Q: What does HSE06 hybrid DFT give for holes trapped by the film itself in amorphous InGaZnO4 (remark: this method missed its lab check; a learned potential made the glass)?
A: The standard deviation of the vertical +1 → 0 trap level above the valence band edge, taken over sites is 0.28 eV.

Q: What does HSE06 hybrid DFT give for a H atom occupying an O site (H_O) in glassy O-Ti (33.3 at.% Ti, balance O) (remark: this method missed its lab check; a learned potential made the glass)?
A: The standard deviation of the vertical 0 → +1 trap level above the valence band edge, taken over sites is 0.17 eV.

Q: What does HSE06 hybrid DFT give for Ag at an interstitial site (Ag_i) in glassy O-W (25 at.% W, balance O) (remark: this method missed its lab check; a learned potential made the glass; often inside a band)?
A: The standard deviation of the vertical +1 → +2 trap level above the valence band edge, taken over sites is 0.20 eV.

Task: estimate the HSE06 hybrid DFT result for a Cl atom occupying an O site (Cl_O) in glassy O-La-Hf (18.2 at.% La and 18.2 at.% Hf, balance O) (remark: this method missed its lab check; a learned potential made the glass; only 2 of 6 sites gave a value).
Answer: standard deviation of the vertical 0 → +1 trap level above the valence band edge, taken over sites 0.57 eV